MoF$_6$/H(1 ML, fcc)/Ru(0001), adsorbed without dissociation, 0.99/nm²
functional: r2SCAN+rVV10
net charge of the adsorbed species by Bader partitioning: -0.36 e
Φ(with adsorbate) − Φ(without adsorbate): 0.98 eV

COS on the (101) face of low-cristobalite SiO$_2$ bearing 4.9 single silanol groups per nm², adsorbed without dissociation, 0.61/nm²
functional: r2SCAN+rVV10
net charge of the adsorbed species by Bader partitioning: 0.01 e
adsorbate-induced shift of the vacuum level: -0.10 eV

CH3N(CH)CH2 adsorbed on Mo(110)
functional: rev-vdW-DF2
net charge of the adsorbed species by Bader analysis: -0.96 e
adsorption-induced work function change at a coverage of one adsorbate per 1.12 nm²: -0.77 eV
ω$_{max}$ of the adsorbate (harmonic): 3037 cm^-1